With HSE06+D3(BJ)//r2SCAN+rVV10, we obtain for a 2-atom Pd cluster on α-cristobalite SiO2(101) with 2.4 OSiMe3 and 2.4 OH per nm² (unreacted with the surface) (remark: the same calculation in r2SCAN+rVV10 missed its lab check; may include a change of the surface itself; an atom lies within the surface; rests on an intact structure that is metastable against reacting with the surface) an energy change on going from the flat-lying to the heaped or upright form of 0.40 eV.
Calculations on Mg_3 cluster on TiN(111) with F at 100% of the next-layer N sites (not reacted with the substrate) with RPBE (remark: the same calculation in r2SCAN+rVV10 missed its lab check; an idealized termination) yield an energy change on going from the flat-lying to the heaped or upright form of -0.19 eV.